Computed values

| formula | case | theory | result |
|---|---|---|---|
| the gas-phase insertion MoO2Cl2 + SiF2 → MoO2(SiClF2)Cl | - | ωB97X-D3(BJ) | distance between the Mo and Cl atoms of the reacting bond in the first reactant 2.24 Å; Mayer bond order of the reacting Mo-Cl bond in the first reactant 1.00; Hirshfeld stockholder charge of the first reactant's molybdenum atom 0.89 e |
| intermediate in the gas-phase exchange of ligands between MoCl₄ and AlH₃ to give MoHCl₃ and AlH₂Cl | triplet, with both the old and the new bonds | ωB97X-D3(BJ) | scissile Mo–Cl bond distance 2.56 Å; molybdenum-chlorine bond order from Mayer analysis for the bond that the reaction breaks 0.49; scissile Al–H bond distance 1.79 Å; aluminum-hydrogen bond order from Mayer analysis for the bond that the reaction breaks 0.30; Mo-H bond distance (bond that forms during the reaction) 1.74 Å; bond order (Mayer) of the Mo–H bond formed on going from reactants to products 0.66 |